First-principles data

[PBEsol] PdNi (R3̄m, #166), +1.5% biaxial strain in the (0001) plane: perpendicular strain ε_⊥ along the (0001) normal = -1.098 %
[PBEsol] rhombohedral bismuth ferrite (R3c, #161), +3.6% biaxial strain in the (0001) plane: perpendicular strain ε_⊥ along the (0001) normal = -2.664 %
[r²SCAN] CoNiSi₄ (R3̄m, #166), +1% biaxial strain in the (0001) plane: perpendicular strain ε_⊥ along the (0001) normal = -0.605 %
[PBE] ordered Mg₀.₅Zn₀.₅O (P3m1, #156), +1.5% biaxial strain in the (0001) plane: perpendicular strain ε_⊥ along the (0001) normal = -1.637 %
[PBE] InGa2Al2Sb5 (R3m), -1% biaxial strain in the (0001) plane: perpendicular strain ε_⊥ along the (0001) normal = 0.496 %
[PBEsol] MgHgZnS₃ (P3m1, #156), -1.6% biaxial strain in the (0001) plane: perpendicular strain ε_⊥ along the (0001) normal = 1.322 %
[rev-vdW-DF2] hexagonal boron nitride, +2% biaxial strain in the (0001) plane: perpendicular strain ε_⊥ along the (0001) normal = 0.325 %
[LDA] Li2AuAgSn2 (P-6m2), +2% biaxial strain in the (0001) plane: perpendicular strain ε_⊥ along the (0001) normal = -1.331 %
[PBEsol] 27R-silicon carbide, +1% biaxial strain in the (0001) plane: perpendicular strain ε_⊥ along the (0001) normal = -0.205 %
[PBEsol] Ge3Si3N8 (P-6), +1.2% biaxial strain in the (0001) plane: perpendicular strain ε_⊥ along the (0001) normal = -0.489 %
[PBE] Ta₂W₃N₅ (P6̄m2, #187), +1.6% biaxial strain in the (0001) plane: perpendicular strain ε_⊥ along the (0001) normal = -0.965 %
[r²SCAN+D3(BJ)] WReS₂Se₂ (P6̄m2, #187), +1.5% biaxial strain in the (0001) plane: perpendicular strain ε_⊥ along the (0001) normal = -1.333 %
[PBE] HfTaC₂ (R3̄m, #166), -1.5% biaxial strain in the (0001) plane: perpendicular strain ε_⊥ along the (0001) normal = 0.906 %
[PBE+D3(BJ)] BiVSe4 (P-6m2), +0.5% biaxial strain in the (0001) plane: perpendicular strain ε_⊥ along the (0001) normal = -0.373 %
[PBE+D3(BJ)] ordered WS₀.₂₅Se₁.₇₅ (P3m1, #156), -1.2% biaxial strain in the (0001) plane: perpendicular strain ε_⊥ along the (0001) normal = 0.466 %
[PBE] Ta₉Co₂S₆ (P6̄2m, #189), +1.5% biaxial strain in the (0001) plane: perpendicular strain ε_⊥ along the (0001) normal = -1.248 %